Crystal & Space group & Case & experiment & Theory & Remark & Result \\
\hline
potassium tin selenide (K$_{2}$Sn$_{2}$Se$_{5}$) & C2/c, no. 15 & +2% biaxial strain in the (010) plane & - & PET-OMat-S (machine-learned potential) & - & volume 32.4 Å³/atom \\
F1 H3 Na4 & P4/mmm, no. 123 & - & - & r²SCAN & - & volume 13.2 Å³/atom \\
rock-salt TiC & Fm$\bar{3}$m, no. 225 & - & longitudinal speed of sound 10.12 km/s (ceramic, ultrasonic pulse-echo), transverse speed of sound 6.1 km/s (ceramic, 96% dense, pulse-echo ultrasonic), Debye temperature 935 K (300 K) & SevenNet-0 (machine-learned potential) & - & longitudinal speed of sound in a polycrystal 9.969 km/s; transverse speed of sound in a polycrystal 5.729 km/s; elastic Debye temperature 873.9 K \\
magnesium cadmium sulfide (MgCd$_{5}$S$_{6}$) & P3m1, no. 156 & - & - & revPBE & - & volume 26.6 Å³/atom \\
Ga6P5As & P3m1 & +2% biaxial strain in the (0001) plane & - & revPBE & - & calculated band gap 0.69 eV \\
ordered MnSe$_{0.75}$Te$_{0.25}$ & - & two-dimensional structure & - & LDA & - & magnetic moment 0.67 μB/atom \\
Hf2SSe3 & - & sheet & - & MS2 & doubtful: it includes the strain energy of another functional's geometry & formation energy -1.43 eV/atom \\
hafnium nickel antimonide (HfNi$_{2}$Sb) & P6$_{3}$/mmc, no. 194 & - & - & GGA-PBEsol & - & formation energy -0.58 eV/atom \\
ordered Co$_{2}$Si$_{0.75}$Ge$_{0.25}$ & Pm, no. 6 & - & - & GGA-PBEsol & - & volume 10.5 Å³/atom \\
scandium gallium aluminum oxide (ScGa$_{2}$AlO$_{6}$) & R3, no. 146 & - & - & MACE-MPA-0+D3(BJ) (machine-learned potential) & - & bulk modulus 199 GPa \\
indium gallium antimonide (In$_{2}$GaSb$_{3}$) & I$\bar{4}$m2, no. 119 & - & - & GGA-PBE & - & lattice constant a 4.589 Å; lattice constant c 19.55 Å; density 5.362 g/cm³; mean distance to the nearest neighbour 2.794 Å \\
KFeF3 & I4/mcm & - & - & vdW-DF-C09 & - & magnetic moment 0.80 μB/atom \\
LuYAl2O6 & No. 44 & - & - & SevenNet-l3i5 (machine-learned potential) & - & volume 10.3 Å³/atom \\
blue gold (AuIn$_{2}$) & - & - & - & GGA-PBEsol & - & bulk modulus 73 GPa \\
intermetallic Mn$_{2}$AuIn & P4/mmm, no. 123 & -2% biaxial strain in the (110) plane & - & GGA-PBE & - & lattice constant a 3.403 Å; lattice constant c 5.802 Å; density 10.43 g/cm³; mean distance to the nearest neighbour 2.735 Å; shortest distance from In to its first shell of neighbours 2.833 Å; longest distance from In to its first shell of neighbours 2.901 Å \\
tin zinc telluride (SnZnTe$_{2}$) & P6$_{3}$mc, no. 186 & - & - & PET-OMat-S (machine-learned potential) & without LO-TO splitting & highest zone-center phonon 176 cm-1 \\
CrZrO3 & Pnma & - & - & GGA-PBEsol & not the ground state & calculated band gap 0.00 eV \\
strontium lead zirconium oxide (Sr$_{2}$PbZrO$_{6}$) & Fm$\bar{3}$m, no. 225 & at 2.5 GPa & - & r²SCAN & doubtful & hole mass (harmonic mean over directions) 1.278 m_e \\
SnGeO2 & Cm & - & - & rev-vdW-DF2 & - & lattice constant a 4.949 Å; lattice constant b 4.592 Å; lattice constant c 11.66 Å; density 5.599 g/cm³; mean distance to the nearest neighbour 2.055 Å; β of the conventional cell 91.49 ° \\
strontium lead hafnium oxide (Sr$_{2}$PbHfO$_{6}$) & Fm$\bar{3}$m, no. 225 & - & - & MACE-MPA-0 (machine-learned potential) & - & shear modulus (Hill average) 74.55 GPa; Young's modulus (Hill average) 190.7 GPa; elastic constant C11 271.3 GPa; elastic constant C12 79.67 GPa; elastic constant C44 62.98 GPa; Poisson's ratio (Hill average) 0.279 \\
YInN2 & R-3m & - & - & r²SCAN & - & calculated band gap 2.21 eV \\
Ga6 N5 P1 & Cm, no. 8 & - & - & MACE-MPA-0 (machine-learned potential) & - & volume 13.0 Å³/atom \\
sodium yttrium gold chloride (Na$_{2}$YAuCl$_{6}$) & Fm$\bar{3}$m, no. 225 & at 6 GPa & - & GGA-PBE & - & electron effective mass 0.44 m_e \\
ordered Hg$_{0.5}$Zn$_{0.5}$Te & P6$_{3}$mc, no. 186 & - & - & r2SCAN+rVV10 & doubtful: it includes the strain energy of another functional's geometry & formation energy -0.31 eV/atom \\